DFT results

- CuMnLi14O9 (No. 143): PBEsol+DMFT largest lasting moment of a d shell in the paramagnet 4.694 μB, largest instantaneous moment of a d shell 4.723 μB
- Pt5Mo (No. 189): AM05 (remark: doubtful: it includes the strain energy of another functional's geometry) formation energy -0.2 eV/atom
- ZnAuLaCa (No. 216): DFT (PBEsol) lowest optical phonon at the zone centre (negative if imaginary) 63.74 cm⁻¹
- NiFe2 (No. 71), (010) in-plane biaxial strain of +2%: MACE-MPA-0 (machine-learned potential) volume 12 Å³/atom